DFT results

We ran LDA (VWN) on NpP (neptunium monophosphide) (P-6m2) (remark: doubtful: it includes the strain energy of another functional's geometry) and found that its energy difference ΔE vs. the rock salt (B1) structure is 285.5 meV atom⁻¹. We ran r²SCAN+D3(BJ) on Hf2VSe4Te2 (C2/m) and found that its near-Fermi-level density of states (DOS, window half-width ≈ 0.2 eV) is 0.335 states/eV per atom, its spin polarization ratio near the Fermi energy is 47.29 % and its maximum spin magnetic moment on a single atom is 1.673 Bohr magnetons. When LaSmRh4Si4 (Cmmm) (+0.5% biaxial strain in the (010) plane) is calculated with DFT-PBEsol, the near-Fermi-level density of states (DOS, window half-width ≈ 0.2 eV) is 1.276 states/eV per atom, the spin polarization ratio near the Fermi energy is 64.48 % and the direction-averaged in-plane stress σ_ip (positive for tension) is 1.468 GPa. We ran DFT-PBEsol on SrCoNi3O8 (R-3m) and found that its softest optical mode frequency at q = 0 (negative if unstable) is 87.95 cm-1. When InScGe2O7 (C2) (on the lattice of YScGe2O7) is calculated with DFT (r2SCAN), the avg. NN distance r_NN is 1.828 Å and the average of the 6 shortest interatomic distances from the In site is 2.223 Å. When A15 Ta3Sn is calculated with hybrid DFT (HSE06), the E_f is -0.13 eV atom⁻¹. We ran rev-vdW-DF2 on Nb3Te2 (I4/mmm) and found that its stiffness matrix element C33 is 61.88 GPa, its stiffness matrix element C44 is 11.57 GPa and its Voigt-Reuss-Hill Poisson ratio ν_VRH is 0.281. We ran DFT (LDA) on InSbSe4 (P-1) and found that its near-Fermi-level density of states (DOS, window half-width ≈ 0.4 eV) is 0.407 states/eV per atom. When Zr2Ti2Ru3N7 (R3m) (-0.5% biaxial strain in the (0001) plane) is calculated with DFT (r2SCAN), the near-Fermi-level density of states (DOS, window half-width ≈ 0.4 eV) is 0.303 states/eV per atom, the energy relative to the unstrained structure is 0.921 meV atom⁻¹ and the direction-averaged in-plane stress σ_ip (positive for tension) is -2.597 GPa. When C10H14MgN4O8 (P-1) is calculated with mBEEF, the theoretical E_g (direct) is 3.645 eV. We ran DFT (LDA) on C8O4Se2 (Pca2_1) (on the lattice of C8O4S2) and found that its conduction-band effective mass is 2.70 m_e. We ran TM on Nb4Mn4Ni4Tl3Ga (P-43m) (remark: not the ground state) and found that its near-Fermi-level density of states (DOS, window half-width ≈ 0.4 eV) is 1.104 states/eV per atom, its spin polarization ratio near the Fermi energy is -28.74 % and its maximum spin magnetic moment on a single atom is 2.219 Bohr magnetons. We ran DFT (r2SCAN) on KYIn2Cl6 (R3) and found that its cell volume per atom is 32.6 Å³ per atom. We ran hybrid DFT (HSE06) on AgTlMnTe2 (F222) (at 0.5 GPa) and found that its magnetic moment is 0.00 μB per atom. We ran vdW-DF2 on V4SeTe7 (P3m1) (on the lattice of Mo4SeTe7) and found that its near-Fermi-level density of states (DOS, window half-width ≈ 0.4 eV) is 0.451 states/eV per atom, its spin polarization ratio near the Fermi energy is 52.41 % and its maximum spin magnetic moment on a single atom is 1.366 Bohr magnetons. When Mn2FeGe (P4/mmm) is calculated with DFT (LDA), the near-Fermi-level density of states (DOS, window half-width ≈ 0.2 eV) is 0.758 states/eV per atom, the Fermi-surface average of v_F is 2.233 10⁵ m/s, the spin polarization ratio near the Fermi energy is 28.78 %, the maximum spin magnetic moment on a single atom is 1.877 Bohr magnetons, the magnetocrystalline anisotropy energy E_MCA (positive favors an easy axis) is 0.016 meV atom⁻¹ and the magnetocrystalline anisotropy energy per unit volume (positive values favor an easy axis) is 0.215 MJ/m³.